Simulation summary

Formula; Space group; System; experiment; Functional; Remark; Result
tetragonal PdTi4; I4/mmm, No. 139; tantalum substituting for titanium (Ta_Ti) (next to 1 Pd and 13 Ti), 1/20 substitution; -; GGA-PBEsol; -; energy of substitution -0.03 eV
stannite SnCdCu2Te4; -; arsenic substituting for cadmium (As_Cd), 1/4 substitution; -; GGA-PBEsol; -; energy of substitution 1.76 eV
palmierite-type strontium orthovanadate; -; sulfur substituting for oxygen (S_O) (5-fold site), 1/32 substitution; -; r²SCAN+D3(BJ)-ATM; -; energy of substitution 3.11 eV
β′-molybdic anhydride; -; -; MoO3 (orthorhombic, Pnma): formation enthalpy -1.93 eV/atom (298 K); BEEF-vdW; doubtful: it includes the strain energy of another functional's geometry; enthalpy of formation -1.97 eV atom⁻¹
orthorhombic Lu2YLaO6; Pmn21, No. 31; -; -; HSEsol; -; median photon energy hν for optical transitions 10.32 eV
orthorhombic ordered Cd0.2Hg0.4Mg0.4S0.8Se0.2; Imm2, No. 44; -; -; r²SCAN; -; enthalpy of formation -0.77 eV atom⁻¹
KRhSe2; P-3m1; (10-10) surface, 6.6 Å film; -; GW (G0W0 from PBEsol); -; calculated band gap Eg 1.13 eV
tetragonal ZnNiTi4; P4/mmm, No. 123; (110) facet, 4.2 Å thin film; -; SG4; -; surface energy 2.09 J m⁻²
tetragonal In8RhSc2; P4/mmm, No. 123; neutral indium vacancy (V_In) (site 2 of 3), 33-atom cell, μi = μi(pure element); -; r²SCAN; -; formation enthalpy 0.85 eV
Ni9In2Sb; P4/mmm; neutral In vacancy, 48-atom cell; -; r²SCAN; -; "density of states N(E) averaged over approximately EF ± 0.4 eV 0.753 states/eV per atom; DOS spin polarization near EF -37.52 %; total magnetization of the cell 8.15 μB; highest spin magnetic moment among all atomic sites 0.560 μB"
tetragonal AgPd12Mg3; P4/mmm, No. 123; neutral magnesium vacancy (V_Mg) (site 1 of 2), 32-atom cell, μi = μi(pure element); -; GGA-PBEsol; -; formation enthalpy 3.41 eV
orthorhombic NbZr3N3; Cmcm, No. 63; (001) facet, 6.9 Å thin film; -; GGA-PBEsol; -; density of states N(E) averaged over approximately EF ± 0.2 eV 0.577 states/eV per atom